Simulation summary

Task: estimate the rev-vdW-DF2 result for the band of the bend of OH bonded to two Al (mixed with the rock of CH3 bonded to Si; the 3rd highest in wavenumber of 3 such; 5 modes per cell) at the reacting site before the step O-SiMe3* + Al2Me6 → O-Al2Me5* + SiMe4 (earlier: SiMe3(NMe2) binds at O-H and loses NMe2 as HNMe2) on OH-terminated α-Al2O3(0001) with 15.3 bridging OH nm⁻² (1.4 nm² cell) (remark: such values missed their lab check in r2SCAN+rVV10).
Answer: harmonic wavenumber (intensity-weighted mean) 808 cm-1

Q: What does r2SCAN+rVV10 give for a loss peak (mostly the rock of CH3 bonded to N; the lower in wavenumber of 2 such) in the infrared difference spectrum (after less before, reacting groups only, field normal to the surface, 20 cm-1 line width) of the step O-Hf(C5H5)(NMe2)(OH)* + H2O → O-Hf(C5H5)(OH)2* + HNMe2 (earlier: HfCp(NMe2)3 binds at O-H and loses NMe2 as HNMe2, then H2O replaces the grafted group's NMe2 with OH, releasing HNMe2) on hydroxylated (101) face of α-cristobalite SiO2 with 4.9 OH nm⁻² present as single silanols (1.6 nm² cell) (remark: such values missed their lab check in r2SCAN+rVV10; the product may have lower forms)?
A: The harmonic wavenumber is 1156 cm-1.

Q: What does GGA-PBEsol give for the band of the C-C stretch of CH bonded to two C and Co (mixed with the bend of CH bonded to two C and Co; the higher in wavenumber of 2 such; 2 modes per cell) at the reacting site after the step CoCp(CO)2 → Co(C5H5)(CO)* + CO* on adsorbate-free Ru(0001) (1.0 nm² cell) (remark: such values missed their lab check in r2SCAN+rVV10; the product may have lower forms)?
A: The harmonic wavenumber (intensity-weighted mean) is 1351 cm-1.

Task: estimate the RPBE at r2SCAN's lattice result for a substitutional P impurity at the N site neighboring a substitutional P impurity at the N site in wurtzite GaN (P6_3mc) (charge +2, Cs symmetry, local vibrational mode: the highest of 4, mainly a stretch of Ga-P, in a phonon gap) (remark: its lab check passed, but had no case like this).
Answer: harmonic wavenumber 474 cm-1

Q: What does rev-vdW-DF2 give for the band of the O-H stretch of hydrogen-bonded OH bonded to two La (one mode per cell) at the reacting site before the step O-H* + HfCl4 → O-HfCl3* + HCl on hydroxylated (0001) face of La2O3 in the hexagonal phase with an areal density of 10.0 OH per nm² (1.2 nm² cell) (remark: such values missed their lab check in r2SCAN+rVV10; one of several forms of this termination)?
A: The harmonic wavenumber is 3532 cm-1.

Task: estimate the rev-vdW-DF2 result for the band of the symmetric Si-C stretch of CH bonded to three Si (mixed with the Si-P stretch of PH2 bonded to Si; one mode per cell) at the reacting site after the step PH3(g) → PH2* + H* (at the two atoms of one dimer (bare Si and bare C)) on (2×1) reconstruction of clean Si(001) (2.4 nm² cell) (remark: the product may have lower forms; less sure, as it couples to atoms that were held).
Answer: harmonic wavenumber 476 cm-1

Q: What does RPBE at r2SCAN's lattice give for a substitutional N impurity at the P site neighboring a substitutional O impurity at the P site in zinc-blende GaP (F-43m) (charge +1, Cs symmetry, local vibrational mode: the highest of 6, mainly a stretch of Ga-N)?
A: The harmonic wavenumber (64-site cell, one k-point) is 526 cm-1.

Q: What does PBEsol at r2SCAN's lattice give for a substitutional B impurity at the Si site neighboring a substitutional Ti impurity at the Hf site in zircon-type HfSiO4 (charge -1, C2v symmetry, local vibrational mode: the 2nd highest of 4, in a phonon gap) (remark: its lab check passed, but had no case like this)?
A: The harmonic wavenumber is 820 cm-1.

Task: estimate the rev-vdW-DF2 result for the band of the skeletal bend at N bonded to two C and two W (mixed with the rock of CH3 bonded to N; symmetric W-N stretch of N bonded to two C and two W; the higher in wavenumber of 2 such; one mode per cell) at the reacting site after the step SiMe3(NMe2) → SiMe3* + NMe2* on W(110)-(2×1)-O surface, 0.5 ML O in threefold hollows (1.1 nm² cell) (remark: such values missed their lab check in r2SCAN+rVV10; the product may have lower forms).
Answer: harmonic wavenumber 527 cm-1

Q: What does r²SCAN give for a vacancy on the S sublattice neighboring the H interstitial in zinc-blende ZnS (F-43m) (charge -1, C2v symmetry, local vibrational mode: the 2nd highest of 3, a bend or wag of H across its bonds to Zn and Zn) (remark: the cell may be too small)?
A: The harmonic wavenumber is 667 cm-1, the harmonic wavenumber (64-site cell, one k-point) is 659 cm-1 and the harmonic wavenumber (D in place of the defect's H) is 478 cm-1.

Task: estimate the rev-vdW-DF2 result for the band of the bend of OH bonded to two Hf (the 3rd highest in wavenumber of 5 such; 3 modes per cell) at the reacting site before the step O-H* + HfCl4 → O-HfCl3* + HCl on hydroxylated (001) face of monoclinic-phase HfO2 with bridge-bonded OH at an areal density of 7.6 nm⁻² (1.1 nm² cell) (remark: such values missed their lab check in r2SCAN+rVV10; less sure, as it couples to atoms that were held).
Answer: harmonic wavenumber (intensity-weighted mean) 628 cm-1

Q: What does PBEsol at r2SCAN's lattice give for a substitutional Al impurity at the Zn site neighboring a substitutional Li impurity at the Zn site in zinc-blende ZnSe (charge 0, Cs symmetry, local vibrational mode: the 3rd highest of 6, shared by the defect's Al and Li)?
A: The harmonic wavenumber (64-site cell, one k-point) is 361 cm-1.

Task: estimate the RPBE at r2SCAN's lattice result for C on P's site next to a vacancy of P in zinc-blende InP (F-43m) (charge +2, Cs symmetry, local vibrational mode: the highest of 3, mainly a stretch of In-C).
Answer: harmonic wavenumber (64-site cell, one k-point) 582 cm-1

Q: What does PBEsol at r2SCAN's lattice give for a substitutional Al impurity at the In site neighboring a substitutional N impurity at the O site in bixbyite In2O3 (charge 0, C1 symmetry, local vibrational mode: the 2nd highest of 3, in a phonon gap) (remark: its lab check passed, but had no case like this)?
A: The harmonic wavenumber is 269 cm-1.

Task: estimate the rev-vdW-DF2 result for the band of the N-N stretch of NH2 bonded to Mo and N (mixed with the wag of NH2 bonded to Mo and N; one mode per cell) at the reacting site after the step N2H4 → NHNH2* + H* (N2H4 dissociates at a bond to H) on Mo(110), with half a layer of O in threefold hollows (2×1) (1.1 nm² cell) (remark: such values missed their lab check in r2SCAN+rVV10; the product may have lower forms).
Answer: harmonic wavenumber 974 cm-1

Task: estimate the rev-vdW-DF2 result for the band of the Mg-N stretch of N bonded to two C and Mg (mixed with the skeletal bend at N bonded to two C and Mg; motion of the slab's own bonds; one mode per cell) at the reacting site after the step SiMe3(NMe2) → SiMe3* + NMe2* on bare (100) facet of MgO (1.4 nm² cell) (remark: such values missed their lab check in r2SCAN+rVV10; the product may have lower forms; less sure, as it couples to atoms that were held).
Answer: harmonic wavenumber 424 cm-1

Task: estimate the GGA-PBEsol result for the band of the bend of OH bonded to Al (mixed with the Al-O stretch of OH bonded to Al; 4 modes per cell) at the reacting site before the step O-H* + HfCl4 → O-HfCl3* + HCl on OH/H-terminated AlN(10-10) (one OH on each surface Al, one H on each surface N) (0.9 nm² cell).
Answer: harmonic wavenumber (intensity-weighted mean) 831 cm-1

Q: What does HSE06 at r2SCAN's lattice give for a substitutional Be impurity at the Ga site neighboring a substitutional S impurity at the As site in cubic GaAs (charge 0, C3v symmetry, local vibrational mode: the 2nd highest of 2)?
A: The harmonic wavenumber (64-site cell, one k-point) is 362 cm-1.

Task: estimate the r2SCAN+rVV10 result for the band of the twist of SiH2 bonded to two O (mixed with the bend of OH bonded to two Zn; one mode per cell) at the reacting site after the step O-H* + O-SiH2(NHtBu)* → (O)2SiH2* + tBuNH2 (earlier: SiH2(NHtBu)2 binds at O-H and loses NHtBu as tBuNH2) on OH-terminated amorphous InGaZnO4 (6.9 OH nm⁻²) (1.2 nm² cell) (remark: such values missed their lab check in r2SCAN+rVV10; one small patch, and a learned potential made the glass; the product may have lower forms).
Answer: harmonic wavenumber 743 cm-1 and harmonic wavenumber with D in place of H 547 cm-1

Task: estimate the HSE06 at r2SCAN's lattice result for a substitutional Mg impurity at the Si site neighboring a vacancy on the C sublattice in 4H-SiC (4H polytype, charge 0, Cs symmetry, local vibrational mode: the 2nd highest of 3, mostly of atoms other than the defect's Mg, in a phonon gap) (remark: its lab check passed, but had no case like this).
Answer: harmonic wavenumber 699 cm-1

Task: estimate the GGA-PBEsol result for the band of the symmetric N-H stretch of weakly hydrogen-bonded NH2 bonded to Si (one mode per cell) at the reacting site after the step N-H* + RuCp2 → N-Ru(C5H5)* + CpH on (0001)-oriented β-Si3N4 with 6.0 NH2 and 6.0 NH surface species per nm² (1.5 nm² cell) (remark: such values missed their lab check in r2SCAN+rVV10; the product may have lower forms).
Answer: harmonic wavenumber 3322 cm-1

Task: estimate the rev-vdW-DF2 result for the band of the antisymmetric Pt-C stretch of CH3 bonded to Pt (2 modes per cell) at the reacting site after the step Pt(MeCp)Me3 → C9H15Pt* + H* (Pt(MeCp)Me3 dissociates at a C-H bond of the ring's methyl) on adsorbate-free Ir(111) (1.0 nm² cell) (remark: such values missed their lab check in r2SCAN+rVV10; the product may have lower forms).
Answer: harmonic wavenumber (intensity-weighted mean) 533 cm-1

Q: What does RPBE at r2SCAN's lattice give for C on O's site next to Si on Hf's site in HfZrO4 (Pc) (polar orthorhombic phase, Hf and Zr in alternate (001) planes, charge +2, at a 4-fold site of O, C1 symmetry, local vibrational mode: the 2nd highest of 3, mainly a stretch of O-Si) (remark: its lab check passed, but had no case like this; may lie within the host's longitudinal optical band)?
A: The harmonic wavenumber is 803 cm-1.

Task: estimate the rev-vdW-DF2 result for the band of the Hf-O stretch of O bonded to Ge and Hf (mixed with the motion of the slab's own bonds; Ge-O stretch of O bonded to Ge and Hf; 2 modes per cell) at the reacting site after the step O-H* + Hf(NEtMe)4 → O-Hf(NEtMe)3* + HNEtMe on dimerized Ge(100)-(2×1) slab with one Ge–OH and one Ge–H bond per dimer (all Ge–OH on the same side of the row) (1.3 nm² cell) (remark: the product may have lower forms).
Answer: harmonic wavenumber (intensity-weighted mean) 310 cm-1